Simulation summary

amorphous SiO2 with 4.1 OH per nm², reaction O-H* + MoO2Cl2 → O-MoO2Cl* + HCl at a full inhibitor layer of butanoic acid (bound by nPrCOOH + OH* → C4H7O2* + H2O; 3.4 per nm²), 1.45 nm² cell | r²SCAN+rVV10 (remark: not checked against measurements; an unconfirmed saddle; one patch of a glass that a learned potential made; the slab has a lower form) | transition-state energy referenced to the reactants at infinite separation: 0.80 eV | ΔE‡ (from the adsorbed state): 1.59 eV
β-Si3N4(0001) with 6.0 NH2 and 6.0 NH per nm², etch step (*N)2SiF2 + HF(g) + MeOH(g) → (*N)SiF3 + *NH + CH3OH(g) (HF breaking the Si-N back bond, with MeOH as the proton's relay; once the site has reacted with 1 HF; the site also has a dative bond to *NH2), 1.50 nm² cell | rev-vdW-DF2//r²SCAN+rVV10 (remark: r2SCAN+rVV10 missed its lab check on barriers; a lower path may exist) | ΔE‡ measured from the separated reactants: -0.15 eV | E(TS) − E(adsorbed products): 0.84 eV